compound	case	method	remark	result
Mn substituting for Ti at the (011) twin boundary in C54 TiSi2	one solute atom per 1.13 nm², with a the shortest axis and c the longest	DFT-PBEsol	not checked against measurements	segregation energy at the most stable site, relative to a substitutional site in bulk TiSi$_2$ (negative = favorable segregation) -0.02 eV
Si substituting for Ti at the coincidence interface of C54 TiSi2(001) with Si-terminated 3C-SiC(111)	substituting on the most compressed Ti site, one antisite atom per 0.59 nm², matched at 3:7 surface cells, rotated by 10.7°, SiC strained by 1.6% and 1%, with a the shortest axis and c the longest	DFT-r2SCAN	not checked against measurements; an idealized interface, with no sites tried inside the SiC	energy change on moving the solute from a substitutional site in bulk TiSi$_2$ to the segregation site -1.44 eV
Cl substituting for Ti at the coincidence interface of C54 TiSi2(001) with Ti-terminated TiN(111)	1 solute per 1.38 nm², 7:19 surface-cell coincidence, twist 4.2°, TiN strain -3.1% and -3.6%, axes set so that a < b < c	RPBE	not checked against measurements; an idealized interface, with no sites tried inside the TiN; the host has moments that may be an artifact; the interface was relaxed in a higher electronic state; the solute relaxes over 1 Å off that site	segregation energy at the most stable site, relative to a substitutional site in bulk TiSi$_2$ (negative = favorable segregation) -3.63 eV
B substituting for Si at the coincidence interface of C54 TiSi2(001) with Ta-terminated WC-type TaN(0001)	1 solute per 1.38 nm², 7:19 surface-cell coincidence, twist 4.2°, TaN strain -1.2% and -1.8%, axes set so that a < b < c	DFT-PBEsol	not checked against measurements; an idealized interface, with no sites tried inside the TaN	segregation energy at the most stable site, relative to a substitutional site in bulk TiSi$_2$ (negative = favorable segregation) -1.12 eV
S substituting for Si at the coincidence interface of C54 TiSi2(001) with bcc Ta(110)	substituting for Si 3.2 Å from the interface plane, one solute atom per 1.18 nm², matched at 6:15 surface cells, rotated by 10.7°, Ta strained by 1.6% and 0.2%, with a the shortest axis and c the longest	DFT-r2SCAN	not checked against measurements; an idealized interface, with no sites tried inside the Ta	energy change on moving the solute from a substitutional site in bulk TiSi$_2$ to the segregation site -0.53 eV
S substituting for Si at the metastable form of the coincidence interface of C54 TiSi2(001) with N-terminated wurtzite AlN(000-1)	substituting for Si 3.2 Å from the interface plane, one solute atom per 0.79 nm², matched at 4:9 surface cells, rotated by 0.1°, AlN strained by 2.5% and 1.9%, with a the shortest axis and c the longest	DFT-r2SCAN	not checked against measurements; an idealized interface, with no sites tried inside the AlN; the clean interface may be only metastable	energy change on moving the solute from a substitutional site in bulk TiSi$_2$ to the segregation site -0.56 eV
Ti-site Si at the coherently matched interface of TiSi$_2$(001) (C54 structure) with SiO$_2$(0001) (α-quartz, O termination)	substituting for Ti on the interface plane, one antisite atom per 0.59 nm², matched at 1:1 surface cells, rotated by 0.1°, SiO2 strained by -2.9% and -3.4%, with a the shortest axis and c the longest	DFT-r2SCAN	not checked against measurements; an idealized interface, with no sites tried inside the SiO2; the antisite atom relaxes over 1 Å off that site	energy change on moving the solute from a substitutional site in bulk TiSi$_2$ to the segregation site -1.47 eV
Sb substituting for Si at the coincidence interface of C54 TiSi2(001) with Ru(0001)	substituting on the most open Si site, one solute atom per 0.79 nm², matched at 1:3 surface cells, rotated by 29.9°, Ru strained by 2% and 1.4%, with a the shortest axis and c the longest	DFT-r2SCAN	not checked against measurements; an idealized interface, with no sites tried inside the Ru	energy change on moving the solute from a substitutional site in bulk TiSi$_2$ to the segregation site -0.08 eV
Ti substituting for Si at the coincidence interface of C54 TiSi2(001) with two sheets of graphene	substituting on the most open Si site, one antisite atom per 0.59 nm², matched at 1:4 surface cells, rotated by 0.1°, graphene strained by -2.8% and -3.4%, with a the shortest axis and c the longest	r2SCAN+rVV10	not checked against measurements; an idealized interface, with no sites tried inside the graphene; the antisite atom relaxes over 1 Å off that site	energy change on moving the solute from a substitutional site in bulk TiSi$_2$ to the segregation site -1.00 eV